DFT results

formula; space group; system; theory; remark; result
PtSTe; P2₁/m, monoclinic; (001) surface plane, film thickness 13.4 Å; HSE; -; work function Φ 4.81 eV
scheelite-type BaO₄W; I4₁/a, tetragonal; Fe at the W position, substituted fraction x = 1/4; HSE; -; "theoretical largest energy gap near the Fermi level 3.664 eV; theoretical E_gap (HOMO-LUMO) 3.664 eV; net spin magnetisation per cell 2 Bohr magnetons; largest atomic spin magnetic moment 1.500 Bohr magnetons"
C₅Ti₈; R3̄m, rhombohedral; -; PBEsol+DMFT; -; "maximum long-time d-shell magnetic moment in the paramagnetic phase 0.112 Bohr magnetons; highest instantaneous on-site magnetic moment of the d electrons 1.558 Bohr magnetons"
NbSiY; I4/mmm, tetragonal; (100) surface plane, film thickness 3.9 Å; r²SCAN; -; work function Φ 3.30 eV
AlCu₅Pt₄; P1̄, triclinic; -; HSE; doubtful: it includes the strain energy of another functional's geometry; formation energy -0.43 eV atom⁻¹
CaMn₂O₆Sn; R3, rhombohedral; Cd at the Mn position (site 2 of 2), substituted fraction x = 1/8; LDA; doubtful: it includes the strain energy of another functional's geometry; substitutional energy 1.04 eV
O₃SiSr; Pna2₁, orthorhombic; (010) surface plane, film thickness 22.5 Å; GGA-PBEsol; -; electron affinity χ 1.56 eV
Al₅AsTe₄; Immm, orthorhombic; -; PET-OMAD-S (machine-learned potential); -; volume per atom 22.8 Å³/atom
BaIn2Te4; P4/nbm; (101) surface, 10.9 Å film; GGA-PBEsol; -; electron affinity χ 4.23 eV
CuLa₂Si₂Zn; P6̄m2, hexagonal; (112̄0) surface plane, film thickness 8.3 Å; r2SCAN+SOC; doubtful: it includes the strain energy of another functional's geometry; E_surf 1.34 J m-2
Hf₄SSi₄Te₃; I4mm, tetragonal; -; GGA-PBEsol; -; formation energy -0.86 eV atom⁻¹
Al₃NiSc₃Si₂; -; (101̄0) thin film, ~11 Å thick, indexed on the ordered crystal's axes; LDA; -; work function Φ 3.63 eV
NbTiZn₄; F4̄3m, cubic; neutral interstitial B atom, 24-atom cell, μi = μi(pure element); r²SCAN; -; ΔEf 1.22 eV
Al₄As₃Ga₃P₄; R3m, rhombohedral; S at the P position (site 2 of 4), substituted fraction x = 1/12; r2SCANh; doubtful; "net spin magnetisation per cell 0.500 Bohr magnetons; largest atomic spin magnetic moment 0.021 Bohr magnetons"
Sr5CaHfO8; Immm; -; MACE-MPA-0 (machine-learned potential); -; "Voigt–Reuss–Hill shear modulus 55.12 GPa; Young's modulus (Voigt–Reuss–Hill average) 135.8 GPa; highest Gamma-point phonon wavenumber of the calculated cell 552.7 1/cm; alloy formation enthalpy from the Fm3̄m parent compounds Sr₆HfO₈ and Ca₆HfO₈ 12.73 meV/atom; ν (Hill average) 0.232; longitudinal wave velocity of the polycrystalline aggregate 5.595 km/s"
FeCoSi; Pnma; (010) surface, 7.4 Å film; HSE; -; total magnetic moment per atom 1.40 μB per atom
AgZr₃; Pm3̄n, cubic; Pd at the Ag position, Pd doping level: 25%; r²SCAN; -; D(E) averaged from about 0.4 eV below to about 0.4 eV above EF 1.092 states/eV per atom
F₃KMn; P2₁/m, monoclinic; (001) surface plane, film thickness 8.8 Å; LDA+U; "not the ground state; doubtful: it includes the strain energy of another functional's geometry"; E_surf 0.73 J m-2
CuF₆NiSr; C2, monoclinic; (100) surface plane, film thickness 10.8 Å; r2SCAN+rVV10; -; E_surf 0.66 J m-2
HfPd₂Zr; Cmmm, orthorhombic; -; r²SCAN; -; Debye temperature (elastic) 200.3 K
As₅Ga₃In₄P₂; R3m, rhombohedral; neutral As-on-P antisite defect (site 1 of 2), 42 atoms per supercell; PBEsol0; -; "theoretical largest energy gap near the Fermi level 1.039 eV; theoretical E_gap (HOMO-LUMO) 1.039 eV"
HfMg₂O₄; Fd3̄m, cubic; N at the O position, N doping level: 3.12%; MS0; -; "net spin magnetisation per cell 0.998 Bohr magnetons; largest atomic spin magnetic moment 0.553 Bohr magnetons"
N₄Nb₂TaV; P6̄m2, hexagonal; (112̄0) surface plane, film thickness 4.3 Å; GGA-PBEsol; -; E_surf 3.23 J m-2
Ag₄Ca₅Pd; P4/mmm, tetragonal; -; PET-OMAD-S (machine-learned potential); -; formation energy -0.36 eV atom⁻¹
Hf₂NbS₈Zr; P3m1, trigonal; -; vdW-DF2; -; D(E) averaged from about 0.4 eV below to about 0.4 eV above EF 0.234 states/eV per atom
Mo₄S₂SeTe₅; P3m1, trigonal; neutral vacant Mo site (site 1 of 4), 36 atoms per supercell; rev-vdW-DF2; -; theoretical E_gap (HOMO-LUMO) 0.000 eV
BaPd2Ga; Pmmn; neutral Ba interstitial, 32-atom cell, from the pure elements; r²SCAN; -; ΔEf 1.84 eV
F₂RuY₂; I4/mmm, tetragonal; (100) surface plane, film thickness 7.0 Å; r²SCAN; doubtful: it includes the strain energy of another functional's geometry; E_surf 1.29 J m-2
TaTe4I; P-1; sheet, 2 layers; r2SCAN+D3(BJ); -; electron affinity χ 4.65 eV
PdNi4; -; (100) film, about 7 Å thick ({211} on the underlying cubic axes); GGA-PBEsol; -; "cell length a 2.552 Å; b 6.164 Å; average nearest-neighbor distance ⟨dNN⟩ 2.397 Å; z_max − z_min of the atomic positions 6.096 Å"
Ru₃W; I4/mmm, tetragonal; (100) surface plane, film thickness 7.6 Å; HSE; doubtful: it includes the strain energy of another functional's geometry; E_surf 3.37 J m-2
IrCo; P-3m1; (10-11) surface, 4.4 Å film; r²SCAN; -; "D(E) averaged from about 0.2 eV below to about 0.2 eV above EF 1.072 states/eV per atom; spin polarization around the Fermi energy -15.73 %; largest atomic spin magnetic moment 2.162 Bohr magnetons"